Calculated properties

Q: What does harmonic transition-state theory on rev-vdW-DF2 give for the bond-breaking step N2O* → NO* + nitrogen adatom on ruthenium (0001) with a preadsorbed CH2CHCHCH2 density of 2.0 nm⁻² (surface cell area 1.02 nm²) (remark: this method missed its lab check on clean surfaces' barriers)?
A: The log10 of the forward rate constant in s⁻¹ (200 °C) is 11.7, the log10 of the forward rate constant in s⁻¹ (300 °C) is 11.9, the log10 of the forward rate constant in s⁻¹ (400 °C) is 12.1, the log10 of the backward rate constant in s⁻¹ (300 °C, per site at unit coverages) is -6.1 and the log10 of the reaction probability per collision from the gas (300 °C, if the layer doesn't block it) is 0.0.

Task: estimate the harmonic transition-state theory on RPBE//rev-vdW-DF2 result for the reaction SiH3CH3* → SiH2CH3* + H* on Si-terminated tetragonal WSi2(112) precovered with 4.8 CH3 per nm² (1.24 nm² cell) (remark: the surface itself rearranges; the layer rearranges into a higher form than its reference, and a lower one may exist; the barrier may be too low, as DFT didn't follow the whole path; DFT didn't follow the whole path; the reactant is unbound in this method, so this means little).
Answer: log10 of the forward rate constant in s⁻¹ (200 °C) -6.8, log10 of the forward rate constant in s⁻¹ (300 °C) -3.6 and log10 of the forward rate constant in s⁻¹ (400 °C) -1.4

Q: What does harmonic transition-state theory on RPBE//rev-vdW-DF2 give for the reaction SiBr3CH3* → SiBr2CH3* + Br* on Mo/Si-terminated tetragonal MoSi2(110) (remark: further bonds break past the saddle)?
A: The log10 of the forward rate constant in s⁻¹ (200 °C) is 8.6, the log10 of the forward rate constant in s⁻¹ (300 °C) is 9.3, the log10 of the forward rate constant in s⁻¹ (400 °C) is 9.8, the log10 of the backward rate constant in s⁻¹ (300 °C, per site at unit coverages) is 4.2 and the log10 of the reaction probability per collision from the gas (300 °C) is -2.0.

Q: What does harmonic transition-state theory on r²SCAN+rVV10//rev-vdW-DF2 give for CCCHCHCC* → CCHCHCC* + C* on Rh(100) (remark: the same calculation in rev-vdW-DF2 missed its lab check on barriers)?
A: The log10 of the forward rate constant in s⁻¹ (200 °C) is -0.9, the log10 of the forward rate constant in s⁻¹ (300 °C) is 1.7, the log10 of the forward rate constant in s⁻¹ (400 °C) is 3.5 and the log10 of the backward rate constant in s⁻¹ (300 °C, per site at unit coverages) is -0.7.

Q: What does harmonic transition-state theory on rev-vdW-DF2 give for the elementary step CH2C(O)CHC(CH2)O* + * → CH2C(O)CHC(CH)O* + H* on Ir(100) (remark: this method missed its lab check on barriers)?
A: The log10 of the forward rate constant in s⁻¹ (200 °C) is 7.9, the log10 of the forward rate constant in s⁻¹ (300 °C) is 8.8, the log10 of the forward rate constant in s⁻¹ (400 °C) is 9.5 and the log10 of the backward rate constant in s⁻¹ (300 °C, per site at unit coverages) is 6.9.

Task: estimate the harmonic transition-state theory on r²SCAN+rVV10//rev-vdW-DF2 result for SiHCl3* → SiCl3* + H* on the Si-terminated CoSi2(111) surface with 3.6 CO/nm² preadsorbed (surface cell area 1.12 nm²) (remark: the same calculation in rev-vdW-DF2 missed its lab check on clean surfaces' barriers; may be too fast, as any rise to the separated fragments isn't counted).
Answer: log10 of the forward rate constant in s⁻¹ (200 °C) 3.3, log10 of the forward rate constant in s⁻¹ (300 °C) 4.9, log10 of the forward rate constant in s⁻¹ (400 °C) 6.0 and log10 of the reaction probability per collision from the gas (300 °C, if the layer doesn't block it) -7.1

Task: estimate the harmonic transition-state theory on RPBE//rev-vdW-DF2 result for the reaction MoO2(acac)2* → MoO2(acac)* + acac* on Mo(321) precovered with 7.8 O per nm² (1.67 nm² cell, acac: acetylacetonate) (remark: DFT didn't follow the whole path; may be too fast, as any rise to the separated fragments isn't counted).
Answer: log10 of the forward rate constant in s⁻¹ (200 °C) 0.4, log10 of the forward rate constant in s⁻¹ (300 °C) 2.6, log10 of the forward rate constant in s⁻¹ (400 °C) 4.1 and log10 of the reaction probability per collision from the gas (300 °C, if the layer doesn't block it) -11.1

Q: What does harmonic transition-state theory on rev-vdW-DF2 give for the reaction Hf(CpH)(NH2)Cl* → Hf(NH2)Cl* + CpH* on Hf/N-terminated HfN(100) (remark: this method missed its lab check on barriers; the barrier may be too low, as DFT didn't follow the whole path)?
A: The log10 of the forward rate constant in s⁻¹ (200 °C) is -3.4, the log10 of the forward rate constant in s⁻¹ (300 °C) is -0.4, the log10 of the forward rate constant in s⁻¹ (400 °C) is 1.7 and the log10 of the backward rate constant in s⁻¹ (300 °C, per site at unit coverages) is 4.1.